We ran RPBE//rev-vdW-DF2 on the reaction NH3* + Cl* → NH2* + HCl* on Ni(111) (remark: not checked against measurements) and found that its reaction energy for separately adsorbed reactants and products is 1.63 eV.

When layered hexagonal (held flat) AlN with Mg on 16.7% of the cation sites and V on 8.33% of the cation sites (stress-free, one quasi-random Al36Mg8V4N48 cell) is calculated with DFT-r2SCAN (remark: not checked against measurements), the total energy difference with respect to the wurtzite phase is 148.4 meV per formula unit.